Calculated properties

DFT (PBEsol) run on Mo6Cr7 (R-3m) finished: elastic stiffness constant C33 = 432.8 GPa, elastic stiffness constant C44 = 73.39 GPa, ν_H = 0.362, longitudinal sound velocity v_l (polycrystalline) = 6.548 km s⁻¹, v_t (polycrystal) = 3.046 km s⁻¹, Debye temperature Θ_D from the average sound velocity = 431.7 K
DFT (PBEsol) run on NbPd3 (P63/mmc) finished: elastic stiffness constant C33 = 377.2 GPa, elastic stiffness constant C44 = 66.10 GPa, ν_H = 0.318, longitudinal sound velocity v_l (polycrystalline) = 5.534 km s⁻¹, v_t (polycrystal) = 2.856 km s⁻¹, Debye temperature Θ_D from the average sound velocity = 386.1 K
DFT (PBEsol) run on KNaTeBr6 (P312) finished: elastic stiffness constant C33 = 9.30 GPa, elastic stiffness constant C44 = 4.64 GPa, ν_H = 0.346, longitudinal sound velocity v_l (polycrystalline) = 2.000 km s⁻¹, v_t (polycrystal) = 0.971 km s⁻¹, Debye temperature Θ_D from the average sound velocity = 98.36 K
DFT-LDA run on GeSb4Se4 (P-3m1) finished: elastic stiffness constant C33 = 59.66 GPa, elastic stiffness constant C44 = 42.44 GPa, ν_H = 0.236
DFT (PBEsol) run on SrCa2Zn2Ga7 (R-3m) finished: elastic stiffness constant C33 = 102.8 GPa, elastic stiffness constant C44 = 36.57 GPa, highest Gamma-point phonon wavenumber of the calculated cell = 222.7 cm-1, energy relative to the composition-weighted average of SrCa2Zn9 and SrCa2Ga9 in their R-3m forms = -43.19 meV per atom, ν_H = 0.255, longitudinal sound velocity v_l (polycrystalline) = 4.272 km s⁻¹
DFT (PBEsol) run on PdRhNi2AsP (P4mm) finished: elastic stiffness constant C33 = 361.8 GPa, elastic stiffness constant C44 = 33.69 GPa, energy relative to the composition-weighted average of Rh2Ni2AsP and Pd2Ni2AsP in their P4mm forms = 9.254 meV per atom, ν_H = 0.418
r2SCAN meta-GGA run on ZrTi2Fe3 (P4/mmm) finished: elastic stiffness constant C33 = 370.4 GPa, elastic stiffness constant C44 = 74.60 GPa, ν_H = 0.282, longitudinal sound velocity v_l (polycrystalline) = 6.639 km s⁻¹, v_t (polycrystal) = 3.656 km s⁻¹, Debye temperature Θ_D from the average sound velocity = 507.0 K
DFT (PBEsol) run on Hf2WGa3 (R-3m) finished: elastic stiffness constant C33 = 291.7 GPa, elastic stiffness constant C44 = 108.2 GPa, highest Gamma-point phonon wavenumber of the calculated cell = 325.3 cm-1, ν_H = 0.261, longitudinal sound velocity v_l (polycrystalline) = 4.754 km s⁻¹, v_t (polycrystal) = 2.706 km s⁻¹
r2SCAN meta-GGA run on Pt6In8Si (R-3) finished: elastic stiffness constant C33 = 198.2 GPa, elastic stiffness constant C44 = 57.92 GPa, ν_H = 0.338, longitudinal sound velocity v_l (polycrystalline) = 3.998 km s⁻¹, v_t (polycrystal) = 1.976 km s⁻¹, Debye temperature Θ_D from the average sound velocity = 245.3 K
r2SCAN meta-GGA run on Ca3Ni7Si2 (R-3m) finished: elastic stiffness constant C33 = 209.3 GPa, elastic stiffness constant C44 = 53.43 GPa, ν_H = 0.296, longitudinal sound velocity v_l (polycrystalline) = 5.633 km s⁻¹, v_t (polycrystal) = 3.033 km s⁻¹, Debye temperature Θ_D from the average sound velocity = 412.6 K
DFT (PBEsol) run on PtNi3Al4 (I4/mmm) finished: elastic stiffness constant C33 = 217.6 GPa, elastic stiffness constant C44 = 116.0 GPa, ν_H = 0.340, longitudinal sound velocity v_l (polycrystalline) = 5.761 km s⁻¹, v_t (polycrystal) = 2.839 km s⁻¹, Debye temperature Θ_D from the average sound velocity = 409.7 K
DFT (PBEsol) run on In6GaN7 (I-4m2) finished: elastic stiffness constant C33 = 185.2 GPa, elastic stiffness constant C44 = 84.39 GPa, ν_H = 0.321, estimated Vickers hardness (empirical correlation) = 8.652 GPa
DFT (PBEsol) run on Cs2NiCl5 (I4mm) finished: elastic stiffness constant C33 = 18.82 GPa, elastic stiffness constant C44 = 7.49 GPa, highest Gamma-point phonon wavenumber of the calculated cell = 358.2 cm-1, maximum site-projected spin moment = 0.646 Bohr magnetons, ν_H = 0.281, longitudinal sound velocity v_l (polycrystalline) = 2.429 km s⁻¹
DFT (PBEsol) run on Y2RhAl8 (P4/mmm) finished: elastic stiffness constant C33 = 192.5 GPa, elastic stiffness constant C44 = 72.51 GPa, ν_H = 0.194
r2SCAN meta-GGA run on BaMg2AgGa (I4mm) finished: elastic stiffness constant C33 = 47.10 GPa, elastic stiffness constant C44 = 18.05 GPa, ν_H = 0.345, longitudinal sound velocity v_l (polycrystalline) = 3.534 km s⁻¹, v_t (polycrystal) = 1.721 km s⁻¹, Debye temperature Θ_D from the average sound velocity = 193.6 K
AM05 run on Mg2ZnCdS3Se (P4/mmm) finished: elastic stiffness constant C33 = 150.0 GPa, elastic stiffness constant C44 = 41.15 GPa, ν_H = 0.246, longitudinal sound velocity v_l (polycrystalline) = 5.570 km s⁻¹, v_t (polycrystal) = 3.231 km s⁻¹, Debye temperature Θ_D from the average sound velocity = 401.0 K